* dicobalt hexacarbonyl tert-butylacetylene adsorbed on Ru(0001), with a full layer of H in fcc hollows, 0.63 intact molecules per nm²: r2SCAN+rVV10 Bader charge on the adsorbate (net, positive for electron loss) -0.06 e, adsorbate-induced work-function shift, Δφ 0.12 eV
* MoCl* on O-precovered Mo(110), 10.7 O nm⁻², slab area 1.12 × 10⁻¹⁴ cm² per cell: rev-vdW-DF2 (remark: the layer rearranges into a higher form than its reference, and a lower one may exist; the layer has a lower arrangement that the search missed) Bader charge on the adsorbate (net) 0.17 e, ΔWF on adsorption -0.27 eV, wavenumber of the stiffest harmonic adsorbate mode 342 cm-1
* cyclo-CH(O)CHCHCHCH adsorbed on Rh(111): rev-vdW-DF2 Bader charge on the adsorbate (net) -0.52 e, work function shift on adsorption at 1 adsorbate per 1.01 nm² -0.68 eV, wavenumber of the stiffest harmonic adsorbate mode 3067 cm-1
* (3-aminopropyl)triethoxysilane adsorbed on dried amorphous SiO2, with strained, exposed Si and 1.4 free OH per nm², 0.69 intact molecules per nm²: r2SCAN+rVV10 (remark: one small patch, and a learned potential made the glass; the surface is metastable, as it has a lower form) Bader charge on the adsorbate (net, positive for electron loss) 0.10 e, change in vacuum level on adsorption -1.24 eV
* CH3NC(CH3)N on the (111) surface of copper: rev-vdW-DF2 Bader charge on the adsorbate (net) -0.82 e, work function shift on adsorption at 1 adsorbate per 0.9 nm² -0.96 eV, wavenumber of the stiffest harmonic adsorbate mode 3061 cm-1
* SiCl2 adsorbed on bare C54-TiSi2(001), coverage 0.64 per nm², intact: r2SCAN+rVV10 (remark: the thin slab distorts; the surface is metastable, as it has a lower form; at best metastable, as a reacted form is lower in r2SCAN+rVV10) Bader charge on the adsorbate (net, positive for electron loss) -1.33 e, adsorbate-induced work-function shift, Δφ 0.20 eV
* CH2CHCH2 adsorbed on Ir(211): rev-vdW-DF2 Bader charge on the adsorbate (net) -0.07 e, work function shift on adsorption at 1 adsorbate per 1.09 nm² -0.67 eV, wavenumber of the stiffest harmonic adsorbate mode 3080 cm-1
* HCl adsorbed on Si(111), with one H on each top Si atom, coverage 0.87 per nm², intact: r2SCAN+rVV10 Bader charge on the adsorbate (net, positive for electron loss) -0.02 e, change in vacuum level on adsorption 0.30 eV
* adsorbed atomic Cl on Co/Si-terminated, (100)-oriented CoSi predosed with O to a coverage of 10.2 × 10¹⁴ atoms/cm², slab area 1.17 × 10⁻¹⁴ cm² per cell: rev-vdW-DF2 (remark: the surface itself rearranges; the layer rearranges into a lower form than its reference; the layer has a lower arrangement that the search missed; may include a further rebuilding of the surface) Bader charge on the adsorbate (net) -0.72 e, ΔWF on adsorption 0.28 eV, wavenumber of the stiffest harmonic adsorbate mode 350 cm-1
* MeNH2 adsorbed on bare Ge(100), with buckled dimers (p(2×2)), coverage 0.78 per nm², intact: r2SCAN+rVV10 Bader charge on the adsorbate (net, positive for electron loss) 0.14 e, change in vacuum level on adsorption -0.79 eV
* EtSH adsorbed on chlorinated monoclinic HfO2(-111), with 2.3 terminal Cl and 6.9 bridging Cl per nm², 0.76 intact molecules per nm²: r2SCAN+rVV10 Bader charge on the adsorbate (net, positive for electron loss) 0.02 e, change in vacuum level on adsorption -0.09 eV
* AlH3Br adsorbed on W(110): rev-vdW-DF2 Bader charge on the adsorbate (net) -0.46 e, work function shift on adsorption at 1 adsorbate per 1.14 nm² 0.46 eV, wavenumber of the stiffest harmonic adsorbate mode 1602 cm-1
* TiNF2 adsorbate on the N/Ti-terminated TiN(100) facet: rev-vdW-DF2 Bader charge on the adsorbate (net) -0.82 e, work function shift on adsorption at 1 adsorbate per 1.07 nm² 0.57 eV, wavenumber of the stiffest harmonic adsorbate mode 846 cm-1
* adsorbed RuH2(PF3)2 on Al-terminated RuAl(100): rev-vdW-DF2 (remark: some starts fell apart, so it may be short-lived) Bader charge on the adsorbate (net) -2.03 e, work function shift on adsorption at 1 adsorbate per 1.07 nm² 1.40 eV, wavenumber of the stiffest harmonic adsorbate mode 1726 cm-1
* InMe3 adsorbed on 4H-SiC(0001), with one H on each top Si atom, coverage 1.02 per nm², intact: r2SCAN+rVV10 Bader charge on the adsorbate (net, positive for electron loss) -0.02 e, change in vacuum level on adsorption 0.15 eV